Computed values

Formula; Symmetry; System; Method; Remark; Nuclear quadrupole coupling constant of ⁵⁵Mn [MHz]
zinc-blende Si0.5Ge0.5; F-43m; interstitial Mn (Mn_i), an ordered alloy, charge +1, spin 2, about C3v symmetry, nucleus: Mn with 4 Si at 2.40 to 2.52 Å and 6 Ge at 2.81 to 2.83 Å, part of the defect and with the most spin; r2SCAN on HSE06 geometries; not checked against measurements; -45.8